- α-quartz silicon(IV) oxide, phosphorus–fluorine defect pair (P_Si–F_O), charge -1, spin 1/2, about C1 symmetry, nucleus: O with 2 Si at 1.59 to 1.71 Å, 2.98 Å from the atom with the most spin: PBEsol on HSE06 geometries (remark: this charge is never the stable one) isotropic ¹⁷O hyperfine coupling a -60.5 MHz, axial ¹⁷O hyperfine coupling b (A∥ = a + 2b) -2.96 MHz, quadrupole coupling eQVzz/h of ¹⁷O -5.37 MHz, net spin on the atom (in its Voronoi cell) 0.029 electrons